Formula & Symmetry & Case & Theory & Result \\
\hline
U-Hf compound U$_2$Hf & P6/mmm, no. 191 & - & MS1 & volume per atom 19.2 Å3/atom \\
Ta-Ni-Zn compound TaNi$_2$Zn$_3$ & P4/mmm, no. 123 & - & DFT (PBEsol) & lowest zone-centre optic mode frequency (negative when imaginary) 99.40 1/cm \\
W-Mo-Ir-Cu compound WMoIrCu & Pmm2, no. 25 & +2% uniaxial strain along [010] & DFT (PBEsol) & mean density of states in a window of roughly ±0.2 eV centred on E$_F$ 0.676 states/eV per atom; mean carrier speed at the Fermi energy 4.066 10⁵ m/s; energy difference ΔE with respect to the unstrained lattice 7.543 meV/atom; uniaxial normal stress (compression negative) 8.553 GPa \\
zirconium hafnium tantalum silicide ZrHf$_2$TaSi$_4$ & Pmmm, no. 47 & - & r2SCAN meta-GGA & D$_{calc}$ 8.964 g/cm3; mean nearest-neighbour distance 2.669 angstrom; length of lattice vector a 3.805 angstrom; unit-cell parameter b 4.796 angstrom; c lattice constant 7.527 angstrom; avg. NN distance at the Zr site (4 neighbors) 2.677 angstrom \\
C$_{10}$H$_6$O$_6$ & C2/c, no. 15 & at 1 GPa & evGW0@r2SCAN & calculated smallest valence-to-conduction band gap at the same k-point 4.895 eV \\
Ni-Cd compound Ni$_3$Cd & Pmm2, no. 25 & - & DFT-LDA & E$_{form}$ 0.14 eV atom⁻¹ \\
Y3ScIn4 & Im-3m & - & HSE06 hybrid DFT & calculated bandgap 0.00 eV \\
Ti-Co-Ni-Al compound TiCoNi$_2$Al$_4$ & P4/mmm, no. 123 & - & r2SCAN meta-GGA & mean density of states in a window of roughly ±0.2 eV centred on E$_F$ 0.493 states/eV per atom \\
Fe-Co-Ni compound Fe$_2$Co$_5$Ni$_5$ & C2/m, no. 12 & +1% biaxial strain in the (010) plane & PET-OMat-S (machine-learned potential) & energy difference ΔE with respect to the unstrained lattice 1.524 meV/atom; mean in-plane stress (negative in compression) 2.133 GPa \\
CrIBr$_2$ & C2, no. 5 & spins alternating (001) planes & r2SCAN meta-GGA & maximum atom-resolved spin moment 3.010 μ_B \\
Hf3Ga2 & P4/mbm & +3% biaxial strain in the (001) plane, other dimensions held & r2SCAN+SOC & calculated bandgap 0.00 eV \\
hexagonal CrSi$_2$ & - & +0.75% biaxial strain in the (0001) plane & HSE06 hybrid DFT & strain along the (0001) plane normal -0.357 % \\
LaHfSbO$_6$ & P312, no. 149 & - & DFT (PBEsol) & bulk modulus B 138 GPa \\
Ag2AsOF5 & Imm2 & -2% biaxial strain in the (001) plane & SevenNet-l3i5 (machine-learned potential) & volume per atom 18.0 Å3/atom \\
BF2 & P21/c & - & HSE06+D3 & calculated bandgap 6.82 eV \\
Zr-V compound Zr$_3$V & Cmcm, no. 63 & - & r2SCAN meta-GGA & volume per atom 20.8 Å3/atom \\
Ga$_4$NSb$_3$ & P3m1, no. 156 & - & DFT (PBEsol) & volume per atom 24.0 Å3/atom \\
Cu3Au-type Pt$_3$In & - & +1.6% uniaxial strain along [110] & r2SCAN meta-GGA & mean density of states in a window of roughly ±0.2 eV centred on E$_F$ 0.723 states/eV per atom; mean carrier speed at the Fermi energy 4.144 10⁵ m/s; energy difference ΔE with respect to the unstrained lattice 2.319 meV/atom; uniaxial normal stress (compression negative) 2.724 GPa \\
Mg4La2AuAg & Pm & - & WC & mean density of states in a window of roughly ±0.4 eV centred on E$_F$ 0.652 states/eV per atom \\
VS$_2$H & R3m, no. 160 & - & rMS-RPBEl & electron effective mass m* 0.96 m_e \\
Sr-Mg-Ag-Au compound SrMgAg$_2$Au$_3$ & C2, no. 5 & - & DFT (PBEsol) & E$_{form}$ -0.45 eV atom⁻¹ \\
tin magnesium oxide Sn$_2$MgO$_3$ & Pmn2$_1$, no. 31 & -1% biaxial strain in the (001) plane & DFT (PBEsol) & electron effective mass m* 0.37 m_e \\
hafnium sulfide HfS$_5$ & Cmcm, no. 63 & - & MACE-MPA-0+D3(BJ) (machine-learned potential) & lowest zone-centre optic mode frequency (negative when imaginary) -175.8 1/cm \\
Pd-In compound Pd$_4$In$_3$ & R$\bar{3}$, no. 148 & +2.25% uniaxial strain along [1-100], other dimensions held & HSE12s & mean density of states in a window of roughly ±0.4 eV centred on E$_F$ 0.283 states/eV per atom \\